Within r2SCAN+rVV10, Ra₂TiPoO₆ [R3m] is found to have a density of 8.71 g/cm³, an energy above competing phases of -1 meV/atom and a cohesive energy of 5.46 eV/atom.
Within r2SCAN+U, CoO (cobalt monoxide) [R3̄m] is found to have a density of 5.42 g/cm³, an energy above competing phases of 319 meV/atom and a states at Fermi level of 0.39 per eV per atom. Experimentally, CoO (Fm-3m) has a density of 6.44 g/cm³ (single crystal, 298 K).
Na₄HgPdF₈ [Cmmm] was studied in r²SCAN, where its density equals 4.65 g/cm³, its energy above competing phases equals 57 meV/atom and its cohesive energy equals 3.44 eV/atom.
CuVO₃ [C2/m] (ISPIN = 1) was studied in r²SCAN, where its density equals 4.94 g/cm³ and its cohesive energy equals 5.29 eV/atom.
Within r²SCAN, K₂NaFeO₃ [Cmme] is found to have a density of 3.02 g/cm³, an energy above competing phases of -10 meV/atom and a cohesive energy of 3.95 eV/atom.
SrGe(BO3)2 [R-3c] (no spin) was studied in r²SCAN, where its density equals 4.27 g/cm³ and its cohesive energy equals 6.10 eV/atom.
Rb₂LuInBr₆ [P1] was studied in r2SCAN+rVV10, where its density equals 4.38 g/cm³, its energy above competing phases equals 23 meV/atom and its cohesive energy equals 3.56 eV/atom.
Ba₂Mn₃As₄ [Imm2] was studied in r²SCAN, where its density equals 5.59 g/cm³, its energy above competing phases equals 9 meV/atom and its cohesive energy equals 3.78 eV/atom.
BiMn2O2(PO4) [Pnma] was studied in r2SCAN+U, where its density equals 5.60 g/cm³ and its energy above competing phases equals -13 meV/atom.
BaSb [P6̄m2] was studied in r2SCAN+rVV10, where its density equals 5.03 g/cm³, its energy above competing phases equals 24 meV/atom and its cohesive energy equals 3.71 eV/atom.
Within r2SCAN+U, TiNbO₃ [R3c] is found to have a density of 5.58 g/cm³ and an energy above competing phases of 187 meV/atom.
HfO₂ (hafnia) [P6₃/mmc] was studied in PBE, where its density equals 10.92 g/cm³, its energy above competing phases equals 635 meV/atom and its cohesive energy equals 7.05 eV/atom. In experiments on HfO2 (monoclinic, P21/c), the cohesive energy is 7.81 eV per atom (atomization enthalpy at 298 K, thermochemical cycle). In experiments on HfO2 (tetragonal, P42/nmc), the density is 10 g/cm³ (high-temperature form).
Within r²SCAN, LaHSe [P-6m2] is found to have a density of 6.06 g/cm³, an energy above competing phases of 19 meV/atom and a cohesive energy of 4.67 eV/atom.
Ti6IrGe [F4132] was studied in r²SCAN, where its density equals 7.24 g/cm³, its energy above competing phases equals -18 meV/atom, its cohesive energy equals 5.46 eV/atom and its states at Fermi level equals 0.90 per eV per atom.
Within r²SCAN, GdAu2Sn [Fm-3m] is found to have a density of 12.77 g/cm³, an energy above competing phases of 35 meV/atom, a cohesive energy of 4.21 eV/atom and a states at Fermi level of 0.33 per eV per atom.
Lu2NiMnO6 [P21/c] was studied in PBE+U, where its density equals 8.49 g/cm³.